First-principles data

La₅Ag₄Cu in P4/mmm was studied in PBEsol, where its volume equals 25.7 Å³ per atom.
Mn₆Fe₃CoNi₂ in Cm was studied in PBEsol, where its volume equals 10.1 Å³ per atom.
CuPdCo₈Ni in Cm was studied in r²SCAN, where its volume equals 11.3 Å³ per atom.
VWIrRh₅ in Amm2 was studied in PBEsol, where its volume equals 13.6 Å³ per atom.